First-principles data

Within r2SCAN+rVV10, Cs2NpI2Br4 [I4/mmm, No. 139] is found to have a shortest Np–Br distance of 2.75 angstrom, a shortest Np–I distance of 2.99 angstrom and a shortest Cs–I distance of 3.98 angstrom.

Zr2Ti3Bi2 [C2/m, No. 12] was studied in r²SCAN, where its shortest Ti–Bi distance equals 2.84 angstrom and its shortest Zr–Ti distance equals 3.02 angstrom.

Within r²SCAN, Rb2CuPdF6 [I4/mmm] is found to have a shortest Cu–F distance of 1.93 angstrom, a shortest Pd–F distance of 2.13 angstrom and a shortest Rb–F distance of 2.91 angstrom.

Mg3Pt4Ge4 [Immm, No. 71] was studied in r²SCAN, where its shortest Pt–Ge distance equals 2.43 angstrom and its shortest Mg–Pt distance equals 2.82 angstrom.

CsIn2NpI6 [R3] was studied in r2SCAN+rVV10, where its shortest Np–I distance equals 3.10 angstrom, its shortest In–I distance equals 3.35 angstrom and its shortest Cs–I distance equals 3.74 angstrom.

Within r²SCAN, Hf4TiCu [P4/mmm, No. 123] is found to have a shortest Hf–Cu distance of 2.83 angstrom and a shortest Hf–Ti distance of 3.05 angstrom.

K3NdTm2S6 [C2/m, No. 12] was studied in r2SCAN+rVV10, where its shortest Tm–S distance equals 2.72 angstrom, its shortest Nd–S distance equals 2.83 angstrom and its shortest K–S distance equals 3.11 angstrom.

Within r²SCAN, Sr11(CN2)2N6 [P4_2/mnm, No. 136] is found to have a shortest C–N distance of 1.23 angstrom and a shortest Sr–N distance of 2.45 angstrom.

Within r²SCAN, bismuth magnesium titanate (Bi2MgTiO6) [P4mm, No. 99] is found to have a shortest Ti–O distance of 1.77 angstrom, a shortest Mg–O distance of 1.94 angstrom and a shortest Bi–O distance of 2.31 angstrom.

Within r2SCAN+U+rVV10, K2NaVCl6 [Fm-3m] is found to have a shortest V–Cl distance of 2.38 angstrom, a shortest Na–Cl distance of 2.64 angstrom and a shortest K–Cl distance of 3.55 angstrom.

Within r²SCAN, hexagonal CoNiP is found to have a shortest Co–P distance of 2.15 angstrom and a shortest Ni–P distance of 2.27 angstrom.

Within r²SCAN, La2AgZn [Fm-3m] is found to have a shortest La–Ag distance of 3.28 angstrom and a shortest La–Zn distance of 3.28 angstrom.

PdCu5Au6 [Cmmm, No. 65] was studied in r²SCAN, where its shortest Cu–Au distance equals 2.66 angstrom and its shortest Pd–Au distance equals 2.76 angstrom.

Within r²SCAN, Ba4PdGa [C2/c, No. 15] is found to have a shortest Ba–Pd distance of 3.29 angstrom and a shortest Ba–Ga distance of 3.48 angstrom.

Ba3In2MoO9 [Immm] was studied in r²SCAN, where its shortest Mo–O distance equals 1.90 angstrom, its shortest In–O distance equals 2.02 angstrom and its shortest Ba–O distance equals 2.83 angstrom.

Within r²SCAN, Sc3Co [Pnma, No. 62] is found to have a shortest Sc–Co distance of 2.42 angstrom.

Within r²SCAN, Fe5Sb4 [Imm2, No. 44] is found to have a shortest Fe–Fe distance of 2.46 angstrom and a shortest Fe–Sb distance of 2.55 angstrom.

TaRuRhZn [F-43m, No. 216] was studied in r²SCAN, where its shortest Ru–Zn distance equals 2.66 angstrom, its shortest Ta–Rh distance equals 2.66 angstrom and its shortest Ta–Ru distance equals 2.66 angstrom.

Within r²SCAN, NiBiAs [P2_1/c, No. 14] is found to have a shortest Ni–As distance of 2.35 angstrom and a shortest Ni–Bi distance of 2.72 angstrom.

Within r²SCAN, SrAuZn2Si [I4mm, No. 107] is found to have a shortest Au–Si distance of 2.51 angstrom, a shortest Zn–Si distance of 2.53 angstrom and a shortest Sr–Au distance of 3.26 angstrom.

Ba2NiF6 [Cmce, No. 64] was studied in r2SCAN+U, where its shortest Ni–F distance equals 1.94 angstrom and its shortest Ba–F distance equals 2.64 angstrom.

Within r²SCAN, Na4Cd3PuO8 [R-3m, No. 166] is found to have a shortest Pu–O distance of 2.10 angstrom, a shortest Cd–O distance of 2.22 angstrom and a shortest Na–O distance of 2.35 angstrom.

Within r2SCAN+U+rVV10, K2MoBrCl6 [P1, No. 1] is found to have a shortest Mo–Cl distance of 2.35 angstrom, a shortest Br–Cl distance of 2.83 angstrom and a shortest K–Cl distance of 3.00 angstrom.

Within r2SCAN+U+rVV10, Cs2InTiI6 [C2/m, No. 12] is found to have a shortest Ti–I distance of 2.82 angstrom, a shortest In–I distance of 3.24 angstrom and a shortest Cs–I distance of 3.91 angstrom.

CaRh2IrC [P4/mmm] was studied in r²SCAN, where its shortest Ir–C distance equals 2.03 angstrom, its shortest Rh–C distance equals 2.09 angstrom and its shortest Ca–Rh distance equals 2.92 angstrom.

ScIn8 [I4/mmm, No. 139] was studied in r²SCAN, where its shortest Sc–In distance equals 3.23 angstrom and its shortest In–In distance equals 3.24 angstrom.

Within r²SCAN, La3Pt2Ga3 [P-62m, No. 189] is found to have a shortest Ga–Ga distance of 2.89 angstrom, a shortest Pt–Ga distance of 2.99 angstrom and a shortest La–Pt distance of 3.02 angstrom.

Within r²SCAN, MgMn2Au8 [C2/m] is found to have a shortest Mn–Au distance of 2.78 angstrom and a shortest Mg–Au distance of 2.87 angstrom.

Within r2SCAN+rVV10, La6As2Se3S [C2/m, No. 12] is found to have a shortest La–S distance of 2.96 angstrom, a shortest La–As distance of 3.00 angstrom and a shortest La–Se distance of 3.07 angstrom.

Within r2SCAN+U, CoMn3(PO4)4 [Pm, No. 6] is found to have a shortest P–O distance of 1.52 angstrom, a shortest Co–O distance of 1.86 angstrom and a shortest Mn–O distance of 1.86 angstrom.

Fr2TcF7 [C2/c] was studied in r²SCAN, where its shortest Tc–F distance equals 1.92 angstrom and its shortest Fr–F distance equals 2.97 angstrom.

Within r²SCAN, ScAl [P4/mmm, No. 123] is found to have a shortest Sc–Al distance of 2.99 angstrom.